Computed values

Li2LaIn (Fm-3m, No. 225)
functional: PW91+U
calculated band gap: 0.0 eV

Hf2Ni2Sn (P4/mbm, No. 127), +2.25% uniaxial deformation along [100]
functional: PBE
calculated band gap: 0.0 eV

BeO (F-43m)
functional: HSE06
calculated band gap: 8.7 eV
expt.: BeO (P63mc): band gap 10.6 eV

cubic perovskite SrHfO3, at p = 4 GPa
functional: PBE
calculated band gap: 3.8 eV
expt.: SrHfO3 (cubic perovskite, Pm-3m) at ambient pressure: band gap 6.1 eV